First-principles data

formula & symmetry & case & functional & result \\
\hline
Bi$_{5}$Sn$_{2}$Sr$_{4}$ & P$\bar{1}$, #2 & neutral V$_\text{Bi}$ center (site 3 of 3), 33-atom host supercell & r²SCAN & density of electronic states g(E) within roughly 0.4 eV on either side of the Fermi level 0.404 states/eV per atom \\
V & Im$\bar{3}$m, #229 & - & GGA-PBEsol & density of electronic states g(E) within roughly 0.4 eV on either side of the Fermi level 1.597 states/eV per atom \\
Hf3ZrO & Pm-3m & N substituting for O, 25% N & BEEF-vdW & density of electronic states g(E) within roughly 0.4 eV on either side of the Fermi level 0.767 states/eV per atom \\
Ga$_{2}$Au$_{2}$Y & I4/mmm, #139 & Al$_\text{Ga}$ center, substitution level 1/10 & HSE & density of electronic states g(E) within roughly 0.4 eV on either side of the Fermi level 0.403 states/eV per atom \\
Y6NiSiGe & P-6 & - & LAK & density of electronic states g(E) within roughly 0.4 eV on either side of the Fermi level 1.148 states/eV per atom \\
SnRh$_{2}$YMgSi & C2/m, #12 & - & optB88-vdW & density of electronic states g(E) within roughly 0.4 eV on either side of the Fermi level 0.481 states/eV per atom \\
Ta$_2$MoAlN$_2$ & P4/nmm, No. 129 & neutral Ta-site vacancy (site 1 of 2), 48-atom cell & HSE & density of electronic states g(E) within roughly 0.4 eV on either side of the Fermi level 0.243 states/eV per atom \\
AuGeP$_{2}$ & I$\bar{4}$2d, #122 & neutral Ge$_\text{P}$ center, 32-atom host supercell & r²SCAN & density of electronic states g(E) within roughly 0.4 eV on either side of the Fermi level 0.380 states/eV per atom \\
Ni3C & R-3c & Ta substituting for Ni, 1 in 24 & DFT-LDA & density of electronic states g(E) within roughly 0.4 eV on either side of the Fermi level 0.601 states/eV per atom \\
AuPt$_{6}$Cr & P4/mmm, #123 & Ga$_\text{Pt}$ center (next to 4 Au and 8 Pt), substitution level 1/24 & r²SCAN+rVV10 & density of electronic states g(E) within roughly 0.4 eV on either side of the Fermi level 0.947 states/eV per atom; spin polarisation near the Fermi level 27.72 %; largest single-site spin moment (m$_{max}$) 2.892 μB \\
AlAu & Pnma, #62 & Tl$_\text{Al}$ center, 12.5% Tl-doped & HSE & density of electronic states g(E) within roughly 0.4 eV on either side of the Fermi level 0.193 states/eV per atom \\
GaSc$_{3}$ & Pm$\bar{3}$m, #221 & Si$_\text{Ga}$ center, 25% Si-doped & LAK & density of electronic states g(E) within roughly 0.4 eV on either side of the Fermi level 1.326 states/eV per atom \\
Al$_{3}$NiRhIr & P3m1, #156 & - & rev-vdW-DF2 & density of electronic states g(E) within roughly 0.4 eV on either side of the Fermi level 0.499 states/eV per atom \\
Pd$_{4}$Pt$_{2}$GeSi$_{2}$ & P1, #1 & Ni$_\text{Pt}$ center (3-fold site), substitution level 1/6 & HSE & density of electronic states g(E) within roughly 0.4 eV on either side of the Fermi level 0.166 states/eV per atom \\
In$_{4}$N$_{3}$As & Pmm2, #25 & Ge$_\text{In}$ center (next to 2 N), substitution level 1/16 & OFR2 & density of electronic states g(E) within roughly 0.4 eV on either side of the Fermi level 0.086 states/eV per atom \\
GaCo$_{2}$Fe & P4/mmm, #123 & neutral Fe$_\text{Co}$ center, 32-atom host supercell & r²SCAN & density of electronic states g(E) within roughly 0.4 eV on either side of the Fermi level 0.491 states/eV per atom; spin polarisation near the Fermi level -23.90 %; total magnetic moment per cell 43.38 μB; largest single-site spin moment (m$_{max}$) 3.009 μB \\